Simulation summary

| Formula | Space group | System | Theory | Remark | Result |
|---|---|---|---|---|---|
| RbLaTl2I6 (rubidium lanthanum thallium iodide) | R3 | - | DFT-PBEsol | - | elastic Debye temperature 62.97 K |
| intermetallic RhIn2 | Cmc21 | -3% axial strain in the [001] direction | DFT-PBEsol | - | volume 21.6 Å³ per atom |
| ordered Sn0.5Ge0.25Si0.25 | P-4m2 | ε_biax = -1% in the (001) plane | DFT-PBEsol | - | energy relative to the unstrained cell 1.792 meV/atom; mean in-plane stress, positive in tension -0.964 GPa |
| Mo3S2SeTe3 | Cm | at 6 GPa | HSE06+D3(BJ) | - | calculated band gap 0.61 eV |
| Cd3ZnSe4 | I-42m | - | DFT-PBEsol | - | volume 26.5 Å³ per atom |
| Ta2CrMn2Co | C2/m | - | SevenNet-0 (machine-learned potential) | - | volume 13.2 Å³ per atom |
| BaSr3Cl4F4 | I4mm | - | SevenNet-0 (machine-learned potential) | - | volume 23.5 Å³ per atom |
| ordered CdS0.75Te0.125Se0.125 | Pm | - | Stillinger-Weber (force field) | without LO-TO splitting | highest zone-center phonon frequency 375 cm⁻¹ |
| Cd5MgS4Te2 | P3m1 | - | MACE-MPA-0 (machine-learned potential) | - | lowest optical phonon at the zone centre (negative if imaginary) 19.60 cm⁻¹ |
| Ta2WSi6 (tantalum tungsten silicide) | C222 | - | optB88-vdW | - | formation energy -0.21 eV per atom |
| Ti2Ge2O7 | C2/m | - | MACE-MPA-0 (machine-learned potential) | doubtful: it relaxed to a cell whose proportions differ from the given one's by over 8% | formation energy -2.32 eV per atom |
| Rb3TaTeSePo2 | Cm | - | DFT-PBEsol | doubtful | mean electronic relative permittivity 5.234; long-wavelength refractive index (mean over directions) 2.288 |
| intermetallic Ta4CuAu2 | Cmmm | - | EAM (force field) | without LO-TO splitting | highest zone-center phonon frequency 249 cm⁻¹ |
| W2CoNi | Pmm2 | - | DFT-PBEsol | without LO-TO splitting | highest zone-center phonon frequency 263 cm⁻¹ |
| intermetallic RuPt | P4/nmm | - | DFT-HSE06 | without LO-TO splitting | highest zone-center phonon frequency 254 cm⁻¹ |
| AgTlSe2 (silver thallium selenide) | R-3m | - | DFT-HSE06 | - | lowest optical phonon at the zone centre (negative if imaginary) -64.36 cm⁻¹ |